Calculated properties

Within LAK on r2SCAN geometries, an O atom (bonded to 2 Ga and 1 Zn; 2.97 Å from the defect) at an O vacancy holding one H (charge +1; as H on metal; the missing O was bonded to 2 In and 2 Zn; nearest metals In at 2.0 Å, Zn at 2.2 Å, In at 2.2 Å, Zn at 2.3 Å and Ga at 3.4 Å) in amorphous InGaZnO4 of low density (5.24 g/cm³) (remark: such values missed their lab check; a learned potential made the glass) is found to have a nuclear quadrupole coupling constant C_Q of ¹⁷O of 3.92 MHz.